First-principles data

formula & symmetry & system & functional & computed lowest direct band-gap energy E$_{dir}$ [eV] & expt. \\
\hline
ordered In$_{0.25}$Ga$_{0.25}$Al$_{0.5}$N & P$\bar{4}$2m & +1% (001) biaxial strain, out-of-plane dimension fixed & DFT (PBEsol) & 1.788 & - \\
Sc$_{2}$GeSiO$_{7}$ & Cm & (010) in-plane biaxial strain of +0.8% & r2SCAN+rVV10 & 5.074 & - \\
Sc$_{2}$InN$_{3}$ & P4/mmm & - & DFT (PBEsol) & 0.281 & - \\
Cs$_{2}$PtC$_{2}$ & P$\bar{3}$m1 & uniaxial ε_[0001] = +4.5%, ε$_{⊥}$ = 0 & DFT (PBE) & 1.624 & - \\
Al4SbAs3 & P-43m & - & AM05 & 0.693 & - \\
defect chalcopyrite CdAl$_{2}$Te$_{4}$ & - & -2% axial strain in the [100] direction & PBE+D3 & 1.835 & - \\
Cs$_{2}$TlBiBr$_{6}$ & Fm$\bar{3}$m & - & HSE06@PBE & 2.231 & - \\
wurtzite Si$_{0.5}$Ge$_{0.5}$ & P6$_{3}$mc & - & DFT (PBE) & 0.371 & - \\
CdHgTe2 & P-4m2 & at 1 GPa & HSE06 hybrid DFT & 0.658 & - \\
14H-carborundum & - & (10$\bar{1}$0) in-plane biaxial strain of -1.5% & HSE06@PBE & 3.924 & unstrained SiC (cubic, F-43m): smallest direct gap = 6.0 eV (300 K) \\
Ag3PTe4 & I-42m & - & HSEsol & 0.492 & - \\
K$_{3}$Sb$_{2}$Cl$_{9}$ & P321 & +3% (0001) biaxial strain, out-of-plane dimension fixed & HSE06@PBE & 3.577 & - \\
ordered Hf$_{0.25}$Zr$_{0.75}$S$_{2}$ & P$\bar{4}$m2 & - & B3LYP & 2.083 & - \\
YBiIn$_{2}$O$_{6}$ & P$\bar{3}$m1 & (0001) in-plane biaxial strain of +4.5% & mBJ & 3.424 & - \\
zinc-blende CdTe & F-43m & - & revPBE & 0.865 & band gap = 1.43 eV (zincblende, 298 K) \\
Li$_{2}$PbWO$_{6}$ & P4/m & - & HSE06 hybrid DFT & 1.512 & - \\